monoclinic zirconia, substitutional N impurity at the O site (N_O), lowest formation energy configuration for each q by HSE (remark: not checked against measurements) => Ω_rel for q = +4 with EF at the valence-band maximum 8.9 Å^3, trace of the relaxation volume tensor for q = +4, EF at the CBM 6.6 Å^3
wurtzite GaN (P63mc), Tc on Ga's site, in its lowest form at each charge by HSE (remark: not checked against measurements) => relaxation volume in charge state 0 3.7 Å^3, slope of the defect formation energy versus biaxial strain in the (001) plane (tensile positive) for charge state 0 -97 meV/%, ∂E_form/∂ε for [100] uniaxial loading with free lateral relaxation, tensile strain positive, charge 0 -33 meV/%
β-silicon carbide, vacancy on the C sublattice (V_C), lowest formation energy configuration for each q by HSE (remark: not checked against measurements) => relaxation volume in charge state 0 -2.3 Å^3, (dE_f/dε_∥)_min over orientations, (001) biaxial strain, tension positive, q = 0 -84 meV/%, upper bound over defect orientations of the formation energy change per unit tensile biaxial strain in the (001) plane, defect charge 0 299 meV/%, strain derivative of the defect formation energy for uniaxial stress along [110] (tensile strain positive), charge state 0, minimum over defect orientations -44 meV/%, dE_f/dε for uniaxial stress ∥ [110] (ε > 0 in tension, q = 0, max. over orientations) 158 meV/%
sinoite (disilicon dinitride oxide), substitutional F impurity at the O site (F_O), lowest formation energy configuration for each q by r²SCAN (remark: not checked against measurements) => Ω_rel for q = -1 with EF at the valence-band maximum -2.7 Å^3, trace of the relaxation volume tensor for q = -1, EF at the CBM -13.3 Å^3, strain derivative of the defect formation energy, dE_f/dε, for biaxial tension in the (001) plane, q = -1, EF at the VBM 103 meV/%, strain coefficient of the formation energy for uniaxial stress along [100], tension positive, charge state q = -1, EF = VBM 79 meV/%
alpha-alumina, substitutional Rh impurity at the Al site (Rh_Al), lowest formation energy configuration for each q by HSE (remark: not checked against measurements) => relaxation volume in charge state 0 5.4 Å^3, slope of the defect formation energy versus biaxial strain in the (001) plane (tensile positive) for charge state 0 -137 meV/%, ∂E_form/∂ε for [100] uniaxial loading with free lateral relaxation, tensile strain positive, charge 0 -48 meV/%
fcc copper, vacancy–W complex (V_Cu–W_Cu), at the global minimum of its migration energy profile by RPBE (remark: a rival form or path lies close; the same calculation in PBEsol missed its lab check) => Ω_rel 1.0 Å^3
magnesium oxide (Fm3̄m), N–B complex (N_O–B_Mg), lowest formation energy configuration for each q by r²SCAN (remark: not checked against measurements) => relaxation volume in charge state 0 2.9 Å^3, (dE_f/dε_∥)_min over orientations, (001) biaxial strain, tension positive, q = 0 -59 meV/%, upper bound over defect orientations of the formation energy change per unit tensile biaxial strain in the (001) plane, defect charge 0 -34 meV/%, strain derivative of the defect formation energy for uniaxial stress along [110] (tensile strain positive), charge state 0, minimum over defect orientations -51 meV/%, dE_f/dε for uniaxial stress ∥ [110] (ε > 0 in tension, q = 0, max. over orientations) 15 meV/%
wurtzite aluminum nitride, H–vacancy complex (Hᵢ–V_N), lowest formation energy configuration for each q by HSE (remark: not checked against measurements) => Ω_rel for q = -1 with EF at the valence-band maximum 2.7 Å^3, trace of the relaxation volume tensor for q = -1, EF at the CBM -4.3 Å^3, strain derivative of the defect formation energy, dE_f/dε, for biaxial tension in the (001) plane, q = -1, EF at the VBM -88 meV/%, strain derivative of the defect formation energy for uniaxial stress along [100] (tensile strain positive), charge state -1, EF at the VBM, minimum over defect orientations -51 meV/%, maximum strain derivative of the defect formation energy over orientations, uniaxial tension along [100], charge state -1, Fermi level at the VBM -8 meV/%
nickel monoaluminide (Pm3̄m), B interstitial defect (Bᵢ), lowest-energy site, B coordinated by 2 Ni and 4 Al by r²SCAN (remark: rough, from a coarse k-mesh) => Ω_rel 12.1 Å^3
CuAu-I ordered In₀.₅Ga₀.₅As, H interstitial defect (Hᵢ), ordered phase of the alloy, lowest-energy point on the hopping path by r²SCAN (remark: a rival form or path lies close; not checked against measurements) => Ω_rel for q = +1 with EF at the valence-band maximum 14.8 Å^3, trace of the relaxation volume tensor for q = +1, EF at the CBM 30.2 Å^3
MnP-type nickel monosilicide (Pnma), H interstitial defect (Hᵢ), at the global minimum of its migration energy profile by GGA-PBEsol (remark: not checked against measurements) => Ω_rel 3.1 Å^3
IGZO (P2/m), Zn–Sn complex (Zn_Ga–Sn_In), chemically ordered cations, lowest-energy relaxed structure in each charge state by r²SCAN (remark: not checked against measurements) => relaxation volume in charge state 0 1.2 Å^3, slope of the defect formation energy versus biaxial strain in the (001) plane (tensile positive) for charge state 0 23 meV/%, ∂E_form/∂ε for [100] uniaxial loading with free lateral relaxation, tensile strain positive, charge 0 16 meV/%
TiN (Fm-3m), interstitial B, most stable site, B next to 3 N and 1 Ti by r²SCAN (remark: rough, from a coarse k-mesh) => Ω_rel 9.6 Å^3
diamond cubic Si (Fd-3m), interstitial H next to interstitial H, in its lowest form at each charge by DD-r²SCAN => relaxation volume in charge state 0 5.0 Å^3, (dE_f/dε_∥)_min over orientations, (001) biaxial strain, tension positive, q = 0 -45 meV/%, upper bound over defect orientations of the formation energy change per unit tensile biaxial strain in the (001) plane, defect charge 0 -37 meV/%, strain derivative of the defect formation energy for uniaxial stress along [110] (tensile strain positive), charge state 0, minimum over defect orientations -21 meV/%, dE_f/dε for uniaxial stress ∥ [110] (ε > 0 in tension, q = 0, max. over orientations) -17 meV/%
HfO2 (Pca21), interstitial H, in its lowest form at each charge by DD-r²SCAN (remark: not checked against measurements) => Ω_rel for q = -1 with EF at the valence-band maximum 3.3 Å^3, trace of the relaxation volume tensor for q = -1, EF at the CBM 1.5 Å^3, strain derivative of the defect formation energy, dE_f/dε, for biaxial tension in the (001) plane, q = -1, EF at the VBM -28 meV/%, strain coefficient of the formation energy for uniaxial stress along [100], tension positive, charge state q = -1, EF = VBM 38 meV/%
ruthenium aluminide (Pm3̄m), O bound to the Ru vacancy, oxygen with 2 Al and 3 Ru in its coordination shell by r²SCAN (remark: rough, from a coarse k-mesh) => Ω_rel 5.6 Å^3